DFT results

Na3PSe4 in P-421c, gap: G0W0, wavelength: 365, thickness: 500 by G0W0 from r²SCAN → theoretical band gap by G0W0 to which the spectrum is moved 2.98 eV